formula  space group  method  electron DOS effective mass [m0]  NC (300 K) [cm^-3]  splitting between the lowest and second-lowest conduction bands [eV]  hole eff. mass [m0]  hole DOS effective mass [m0]  valence band effective density of states Nv at room temperature [cm^-3]
Zn2YLaAs2O2  P4mm  DFT-r2SCAN  0.35  5.3e+18  0.35  0.41  1.8  6.3e+19